According to r2SCAN, TaFeAs (No. 62) has a bulk modulus of 158 GPa.
According to r2SCAN, the MnFeAl (1 0 2) surface (No. 129) has a surface energy of 1.83 J/m2.